First-principles data

* tetragonal PtIrSi in P4/nmm, using the PtNiSi cell parameters: r2SCAN-L D(E) averaged from about 0.2 eV below to about 0.2 eV above E_F 0.418 states/eV per atom
* tetragonal YTiO in P4/nmm, using the ScTiO cell parameters: DFT-PBEsol D(E) averaged from about 0.2 eV below to about 0.2 eV above E_F 0.797 states/eV per atom
* orthorhombic Au₂Al in Cmmm: DFT-PBEsol D(E) averaged from about 0.2 eV below to about 0.2 eV above E_F 0.217 states/eV per atom
* monoclinic Ba₂CaTaSe₆ in C2/m: DFT-HSE06 D(E) averaged from about 0.2 eV below to about 0.2 eV above E_F 0.247 states/eV per atom
* orthorhombic Hf₂CN in Pmma, using the Nb₂CN cell parameters: DFT-r2SCAN D(E) averaged from about 0.2 eV below to about 0.2 eV above E_F 0.244 states/eV per atom
* AgGaAl5 in P4/mmm: HISS+SOC (remark: doubtful) D(E) averaged from about 0.2 eV below to about 0.2 eV above E_F 0.334 states/eV per atom
* Sr3InO in Pm-3m, -2% biaxial strain in the (001) plane: DFT-HSE06 D(E) averaged from about 0.2 eV below to about 0.2 eV above E_F 0.590 states/eV per atom, average in-plane stress (tensile positive) -0.870 GPa
* BaPtGe3 in I4mm: DFT-r2SCAN D(E) averaged from about 0.2 eV below to about 0.2 eV above E_F 0.344 states/eV per atom, isotropically averaged Drude plasma energy 4.653 eV, in-plane Drude plasma frequency 4.955 eV, ω_p ∥ c 3.980 eV, direction-averaged ρλ 18.37 10⁻¹⁶ Ω m², in-plane ρ_0 × λ (⊥ c) 16.89 10⁻¹⁶ Ω m²